Formula  Space group  Case  Method  Result
WC-type ZrS  P-6m2  +1% biaxial strain in the (10-10) plane  hybrid DFT (HSE06)  E_strain 3.160 meV atom⁻¹; mean in-plane stress σ∥ (positive = tensile) 2.865 GPa
PbSnSSe  P2/m  -1.6% biaxial strain in the (010) plane  hybrid DFT (HSE06)  E_strain 5.244 meV atom⁻¹; mean in-plane stress σ∥ (positive = tensile) -2.028 GPa
4H-SiC  -  (10-10)-plane biaxial strain: +1%, cell clamped out of plane  GFN1-xTB (tight binding)  E_strain 3.511 meV atom⁻¹; mean in-plane stress σ∥ (positive = tensile) 4.884 GPa
orthorhombic Cu2GeS2Te  Imm2  [010] axis strained uniaxially by -1%  DFT (PBEsol)  E_strain 0.624 meV atom⁻¹; uniaxial stress σ (positive in tension) -0.985 GPa
triclinic Ba2Ga2TaNbO10  P-1  -1.2% isotropic strain within the (001) plane  PET-OMAD-S (machine-learned potential)  E_strain 1.903 meV atom⁻¹; mean in-plane stress σ∥ (positive = tensile) -1.696 GPa
tetragonal GaAlN2  P4/mmm  [100] axis strained uniaxially by +3%  PET-MAD-S 1.6+D3(BJ) (machine-learned potential)  E_strain 10.91 meV atom⁻¹; uniaxial stress σ (positive in tension) 12.93 GPa
LiBeAs  P4/nmm  -1.5% biaxial strain in the (100) plane  PET-OMat-S (machine-learned potential)  E_strain 2.962 meV atom⁻¹; mean in-plane stress σ∥ (positive = tensile) -2.183 GPa
monoclinic AuS  C2/m  -1.5% isotropic strain within the (100) plane  rev-vdW-DF2  E_strain 2.282 meV atom⁻¹; mean in-plane stress σ∥ (positive = tensile) -1.104 GPa
rhombohedral InGa5Sb6  R3  -1% isotropic strain within the (0001) plane  DFT (LDA)  E_strain 2.357 meV atom⁻¹; mean in-plane stress σ∥ (positive = tensile) -1.317 GPa
Rb4ClBr3  Pm-3m  +1.2% uniaxial strain along [110]  PET-MAD-S 1.6+D3(BJ) (machine-learned potential)  E_strain 0.267 meV atom⁻¹; uniaxial stress σ (positive in tension) 0.181 GPa
3R-CuAlO2  -  +2% isotropic strain within the (10-10) plane  r2SCAN+rVV10  E_strain 11.91 meV atom⁻¹; mean in-plane stress σ∥ (positive = tensile) 9.352 GPa
orthorhombic SnSi2  Imma  -2.25% isotropic strain within the (001) plane  MACE-MPA-0 (machine-learned potential)  E_strain 6.372 meV atom⁻¹; mean in-plane stress σ∥ (positive = tensile) -1.860 GPa
GaAl2As3  I-4m2  +2.4% biaxial strain in the (110) plane  DFT (r2SCAN)  E_strain 9.452 meV atom⁻¹; mean in-plane stress σ∥ (positive = tensile) 2.695 GPa
rhombohedral ZnAlAsS  R3m  +1% isotropic strain within the (10-10) plane  DFT (r2SCAN)  E_strain 1.942 meV atom⁻¹; mean in-plane stress σ∥ (positive = tensile) 1.446 GPa
tetragonal MgCdSe2  P-4m2  (100)-plane biaxial strain: +1.5%, cell clamped out of plane  DFT (PBEsol)  E_strain 4.106 meV atom⁻¹; mean in-plane stress σ∥ (positive = tensile) 1.570 GPa
zinc-blende InSb  F-43m  [001] axis strained uniaxially by -1.2%  DFT (r2SCAN)  E_strain 0.578 meV atom⁻¹; uniaxial stress σ (positive in tension) -0.447 GPa
rhombohedral ZrS2  R-3m  -2% isotropic strain within the (0001) plane  MACE-MPA-0+D3(BJ) (machine-learned potential)  E_strain 10.13 meV atom⁻¹; mean in-plane stress σ∥ (positive = tensile) -3.724 GPa
monoclinic SrBi2O4  C2/m  [001] axis strained uniaxially by +1%  r2SCAN+D3(BJ)  E_strain 0.157 meV atom⁻¹; uniaxial stress σ (positive in tension) 0.263 GPa
rhombohedral In3GaSe2S2  R3m  +3% [11-20] uniaxial strain, lateral dimensions fixed  rVV10  E_strain 5.219 meV atom⁻¹; uniaxial stress σ (positive in tension) 1.954 GPa
rhombohedral CsIF6  R-3  +1% isotropic strain within the (10-10) plane  DFT (PBEsol)  E_strain 0.242 meV atom⁻¹; mean in-plane stress σ∥ (positive = tensile) 0.203 GPa
Ga3AlPAs3  Pmm2  -1.5% biaxial strain in the (001) plane  GFN1-xTB (tight binding)  E_strain 2.901 meV atom⁻¹; mean in-plane stress σ∥ (positive = tensile) -1.401 GPa
tetragonal CuInSiS4  I-4  -0.5% isotropic strain within the (001) plane  DFT (r2SCAN)  E_strain 0.150 meV atom⁻¹; mean in-plane stress σ∥ (positive = tensile) -0.228 GPa
C15 TiCo2  Fd-3m  +3% biaxial strain in the (110) plane  PET-MAD-S 1.6 (machine-learned potential)  E_strain 22.03 meV atom⁻¹; mean in-plane stress σ∥ (positive = tensile) 9.380 GPa
tetragonal Mg2CdZnO4  I-42m  +1.6% isotropic strain within the (001) plane  MACE-MPA-0+D3(BJ) (machine-learned potential)  E_strain 1.412 meV atom⁻¹; mean in-plane stress σ∥ (positive = tensile) 1.069 GPa
trigonal Ga3Al3P2Sb4  P3m1  +1.5% [11-20] uniaxial strain, lateral dimensions fixed  DFT (r2SCAN)  E_strain 1.869 meV atom⁻¹; uniaxial stress σ (positive in tension) 1.576 GPa
scheelite-type HfGeO4  -  -1.2% isotropic strain within the (001) plane  DFT (r2SCAN)  E_strain 4.765 meV atom⁻¹; mean in-plane stress σ∥ (positive = tensile) -6.245 GPa
trigonal TlSiS3  P-31m  +1.5% isotropic strain within the (0001) plane  rVV10  E_strain 3.309 meV atom⁻¹; mean in-plane stress σ∥ (positive = tensile) 1.485 GPa
tetragonal Na2CsNbO4  I-42m  (001)-plane biaxial strain: -3%, cell clamped out of plane  vdW-DF3-opt2  E_strain 13.35 meV atom⁻¹; mean in-plane stress σ∥ (positive = tensile) -4.170 GPa
Sc2InGaO6  P-3m1  -3% uniaxial strain along [0001]  DFT (r2SCAN)  E_strain 8.708 meV atom⁻¹; uniaxial stress σ (positive in tension) -7.296 GPa
L12 TiCo3  Pm-3m  +2.4% isotropic strain within the (110) plane  PET-OMat-S (machine-learned potential)  E_strain 13.66 meV atom⁻¹; mean in-plane stress σ∥ (positive = tensile) 7.536 GPa
rhombohedral In3AlP4  R3m  sheared by +2.25% between the [11-20] and [0001] axes  DFT (r2SCAN)  E_strain 1.262 meV atom⁻¹; shear stress σs 0.737 GPa
312 MAX phase Ti3C2Ge  -  -0.8% isotropic strain within the (0001) plane  SevenNet-l3i5 (machine-learned potential)  E_strain 1.841 meV atom⁻¹; mean in-plane stress σ∥ (positive = tensile) -3.028 GPa